Calculations on HgSnF6 in R-3 with DFT (LDA) yield a volume per atom of 13.9 Å³ per atom.